{"compound": "SrGe2B2O8", "space_group": "Pnma", "system": "at 300 K", "method": "r²SCAN", "median free path (heat carriers) [nm]": 32, "median speed (heat carriers) [km/s]": 3.1, "median lifetime (heat carriers) [ps]": 11}
{"compound": "hexagonal tungsten bronze-type AlF₃", "system": "evaluated at temperature T = 600 K", "method": "r²SCAN", "median free path (heat carriers) [nm]": 3.3, "median speed (heat carriers) [km/s]": 3.3, "median lifetime (heat carriers) [ps]": 1.3}